Calculated properties

Formula, Space group, Functional, Remark, ΔHf [eV atom⁻¹]
rhombohedral ScBN2, R3m, LDA, doubtful: it includes the strain energy of another functional's geometry, -1.0